Calculated properties

[MACE-MPA-0 (machine-learned potential)] 4H-SiC (#186), shear strain of +1.5% between the [1-100] and [11-20] directions: ΔE vs. the undeformed cell = 1.180 meV/atom, shear stress component = 2.378 GPa
[r²SCAN] CdZn2STe2 (C222), +2% biaxial strain in the (001) plane: ΔE vs. the undeformed cell = 5.168 meV/atom, mean biaxial stress (tension positive) = 1.632 GPa
[GGA-PBEsol] Sc2PdSi2 (#12), +1.2% strain applied along the [001] axis: ΔE vs. the undeformed cell = 1.199 meV/atom, uniaxial stress (+ tensile, − compressive) = 1.900 GPa
[GGA-PBEsol] CaOF (#12), biaxially strained by +1.2% in the (001) plane: ΔE vs. the undeformed cell = 0.778 meV/atom, mean biaxial stress (tension positive) = 1.691 GPa
[GGA-PBEsol] Bi2O2Se (#139), shear strain of +0.75% between the [001] and [100] directions: ΔE vs. the undeformed cell = 0.061 meV/atom, shear stress component = 0.146 GPa
[PET-MAD-S 1.6 (machine-learned potential)] Hf2Ti2NbN5 (#166), biaxially strained by -1.2% in the (0001) plane: ΔE vs. the undeformed cell = 3.324 meV/atom, mean biaxial stress (tension positive) = -4.196 GPa
[PET-MAD-S 1.6 (machine-learned potential)] MgLa3Ru (#221), +1% biaxial (001) strain at constant perpendicular cell length: ΔE vs. the undeformed cell = 1.914 meV/atom, mean biaxial stress (tension positive) = 0.886 GPa
[SevenNet-l3i5 (machine-learned potential)] YAlO2S (#99), biaxially strained by -2.4% in the (001) plane: ΔE vs. the undeformed cell = 16.05 meV/atom, mean biaxial stress (tension positive) = -7.516 GPa
[rev-vdW-DF2] Hf4ZrTiS2Se10 (#1), biaxially strained by +2% in the (001) plane: ΔE vs. the undeformed cell = 4.568 meV/atom, mean biaxial stress (tension positive) = 1.488 GPa
[PET-OMAD-S (machine-learned potential)] MgZn5O6 (#21), biaxially strained by +1.6% in the (010) plane: ΔE vs. the undeformed cell = 1.808 meV/atom, mean biaxial stress (tension positive) = 1.504 GPa
[GGA-PBEsol] Cu2CdGeS2Te2 (Fmm2), +1.5% uniaxial strain along [001], other dimensions held: ΔE vs. the undeformed cell = 1.175 meV/atom, uniaxial stress (+ tensile, − compressive) = 1.183 GPa
[r²SCAN] epsilon-TiO, biaxially strained by +1.5% in the (0001) plane (remark: doubtful): ΔE vs. the undeformed cell = 6.626 meV/atom
[PET-OMat-S (machine-learned potential)] PdAuAg2Sn6 (#3), -1.6% strain applied along the [100] axis (remark: doubtful: it relaxed to a cell whose proportions differ from the given one's by over 8%): ΔE vs. the undeformed cell = 0.430 meV/atom, uniaxial stress (+ tensile, − compressive) = -0.336 GPa
[SevenNet-0 (machine-learned potential)] HfZrCdC (#38), shear strain of +1.12% between the [100] and [010] directions: ΔE vs. the undeformed cell = 0.281 meV/atom, shear stress component = 0.456 GPa
[GGA-PBEsol] NbW2Mo4 (#12), -1.6% strain applied along the [001] axis (remark: doubtful): ΔE vs. the undeformed cell = 4.219 meV/atom
[MACE-MPA-0+D3(BJ) (machine-learned potential)] tetragonal AgGaS2, +3% strain along the [100] axis, no transverse cell relaxation: ΔE vs. the undeformed cell = 4.640 meV/atom, uniaxial stress (+ tensile, − compressive) = 2.293 GPa
[PET-OMat-S (machine-learned potential)] FePt2Pd6 (#12), shear strain of +1.5% between the [001] and [010] directions: ΔE vs. the undeformed cell = 0.893 meV/atom, shear stress component = 1.268 GPa
[PET-OMat-S+D3(BJ) (machine-learned potential)] In3GaTe2Se2 (R3m), +2.4% biaxial strain in the (0001) plane, other dimensions held: ΔE vs. the undeformed cell = 8.491 meV/atom, mean biaxial stress (tension positive) = 1.720 GPa
[MEAM (force field)] L12 FePd3, -0.8% strain applied along the [110] axis: ΔE vs. the undeformed cell = 0.414 meV/atom, uniaxial stress (+ tensile, − compressive) = -1.185 GPa
[PET-OMAD-S (machine-learned potential)] orthorhombic-I ZrO2, biaxially strained by -1.6% in the (001) plane: ΔE vs. the undeformed cell = 6.210 meV/atom, mean biaxial stress (tension positive) = -5.577 GPa
[AM05] rock-salt BaO (#225), shear strain of +4.5% between the [001] and [110] directions: ΔE vs. the undeformed cell = 4.840 meV/atom, shear stress component = 1.632 GPa
[Stillinger-Weber (force field)] Hg3Zn5S6Te2 (P3m1), +1% uniaxial strain along [0001], other dimensions held: ΔE vs. the undeformed cell = 0.876 meV/atom, uniaxial stress (+ tensile, − compressive) = 1.159 GPa
[MACE-MPA-0 (machine-learned potential)] SrV10O15 (#64), +2% strain applied along the [010] axis: ΔE vs. the undeformed cell = 2.101 meV/atom, uniaxial stress (+ tensile, − compressive) = 3.013 GPa
[r2SCAN+D3(BJ)] 1T-TiTe2 (#164), -3% biaxial (11-20) strain at constant perpendicular cell length (remark: doubtful): ΔE vs. the undeformed cell = 13.32 meV/atom
[GFN1-xTB (tight binding)] TiS2, freestanding sheet, strained +2% along both in-plane axes: ΔE vs. the undeformed cell = 5.092 meV/atom, mean normal membrane stress (tension positive) = 1.093 N/m
[GAM] Hg4ZnSeTe4 (#160), +1% strain along the [0001] axis, no transverse cell relaxation (remark: doubtful: the differences between the cells may be largely numerical noise or rounding): ΔE vs. the undeformed cell = 0.407 meV/atom
[SevenNet-l3i5 (machine-learned potential)] La2Y3LuO9 (#156), biaxially strained by +0.8% in the (10-10) plane: ΔE vs. the undeformed cell = 0.352 meV/atom, mean biaxial stress (tension positive) = 0.502 GPa
[SevenNet-0 (machine-learned potential)] NaNCO (R3m), +2.4% biaxial strain in the (0001) plane: ΔE vs. the undeformed cell = 2.108 meV/atom, mean biaxial stress (tension positive) = 0.885 GPa
[BEEF-vdW] Sc2H2FBr3 (P3m1), +4.5% shear strain between [11-20] and [0001]: ΔE vs. the undeformed cell = 0.386 meV/atom, shear stress component = 0.149 GPa
[r²SCAN] Cs2LiYI6 (Fm-3m), +2% uniaxial strain along [110], other dimensions held: ΔE vs. the undeformed cell = 1.217 meV/atom, uniaxial stress (+ tensile, − compressive) = 0.471 GPa
[PET-OMat-S (machine-learned potential)] AuAgPd2In2 (#156), biaxially strained by +2% in the (0001) plane: ΔE vs. the undeformed cell = 8.171 meV/atom, mean biaxial stress (tension positive) = 3.542 GPa
[MACE-MPA-0 (machine-learned potential)] BeCu4S5 (R3m), +1% biaxial strain in the (11-20) plane: ΔE vs. the undeformed cell = 1.336 meV/atom, mean biaxial stress (tension positive) = 1.235 GPa